When cubic Zn4Pd3NiAs4 (P-43m) is calculated with HSE (remark: doubtful), the excess enthalpy over a mechanical mixture of F-43m NiZnAs and F-43m PdZnAs is -7.588 meV per atom.